Calculated properties

- CaAuMnSi2 (space group I-4m2, No. 119): HSE03 lowest optical phonon at the zone centre (negative if imaginary) 94.55 cm⁻¹
- LaZnSi3 (space group I-4m2, No. 119): DFT (PBEsol) resistivity times mean free path, ρλ (along c) 13.96 10⁻¹⁶ Ω m²
- Cd5ZnS6 (space group P3m1, No. 156): DFT (PBEsol) volume 23.8 Å³ per atom
- ordered In0.25Ga0.25Al0.5P (space group Cm, No. 8): DFT-LDA (remark: doubtful: it includes the strain energy of another functional's geometry) formation energy -0.44 eV per atom